Simulation summary

revPBE+D3 predicts that a neutral N vacancy (next to 1 Ga and 3 In) in InGa2N3 (P63mc) (36-atom cell, from the pure elements) (remark: doubtful: it includes the strain energy of another functional's geometry) has an E_f of 1.43 eV.
LDA gives a neutral Br vacancy in Hg3Te2Br2 (I213) (28-atom cell, from the pure elements) (remark: doubtful: it includes the strain energy of another functional's geometry) an E_f of 2.28 eV.
PBE+D3(BJ) gives a neutral Al vacancy (site 2 of 2) in AlF3 (Cmcm) (24-atom cell, F-rich) (remark: doubtful: it includes the strain energy of another functional's geometry) an E_f of 3.09 eV.
PBE gives the neutral point defect V_Ge (site 1 of 4) in Si₃CGe₂ (P3m1, no. 156) (36-atom supercell, elemental reference states) (remark: doubtful) an E_f of 1.16 eV.
MACE-MPA-0 (machine-learned potential) gives the neutral point defect Hg_Zn in HgZn₂Sn₃P₆ (P4̄m2, no. 115) (24-atom supercell, elemental reference states) an E_f of 0.99 eV.
SevenNet-0 (machine-learned potential) gives the neutral point defect Ge_N (site 6 of 8) in GeSi₅N₈ (Pm, no. 6) (28-atom supercell, elemental reference states) an E_f of 7.28 eV.
r2SCAN+rVV10 gives the neutral point defect S_Se in NbWS₂Se₂ (P6̄m2, no. 187) (24-atom supercell, elemental reference states) (remark: doubtful: it includes the strain energy of another functional's geometry) an E_f of -0.58 eV.
r2SCAN gives the neutral point defect Alᵢ in Ga₅AlSb₆ (P3m1, no. 156) (36-atom supercell, elemental reference states) an E_f of 2.53 eV.
PBEsol predicts that the neutral point defect V_Hf in cubic Laves phase HfZn₂ (24-atom simulation cell, Hf-rich chemical potentials) has an E_f of 1.73 eV.
PBEsol gives the neutral point defect V_O (next to 2 Sn) in Ba₂ZrSnO₆ (P4/mmm, no. 123) (30-atom supercell, elemental reference states) an E_f of 4.50 eV.
PBE predicts that the neutral point defect Brᵢ in SrCaPBr (P4/mmm, no. 123) (32-atom supercell, elemental reference states) (remark: doubtful: it includes the strain energy of another functional's geometry) has an E_f of 0.19 eV.
AM05 gives the neutral point defect V_Hg (site 2 of 2) in CdHg₃Se₄ (P4̄2m, no. 111) ((001) biaxial strain ε = -0.5%, 32-atom cell, relative to the pure elements) (remark: doubtful: it includes the strain energy of another functional's geometry) an E_f of 1.99 eV.